DFT results

A-lanthanum oxide, Zn interstitial; DFT-r2SCAN; nearest-neighbour distance dNN of Zn (neighbour: O), charge -1: 2.29 Å
ZrSiO4 (space group I41/amd), interstitial Zn; DD-RSH-CAM (remark: this charge state isn't settled); nearest-neighbour distance dNN of Zn (neighbour: O), charge +2: 1.89 Å; nearest-neighbour distance dNN of Zn (neighbour: O), charge +1: 1.92 Å; nearest-neighbour distance dNN of Zn (neighbour: O), charge 0: 2.00 Å; nearest-neighbour distance dNN of Zn (neighbour: O), charge -1: 2.02 Å; nearest-neighbour distance dNN of Zn (neighbour: O), charge -2: 1.92 Å; nearest-neighbour distance dNN of Zn (neighbour: Si), charge -4: 2.36 Å